According to LDA, the (100) face of AlCo2Ti2 [P4/mbm] (10.1 Å thick film) has a theoretical bandgap of 0.00 eV.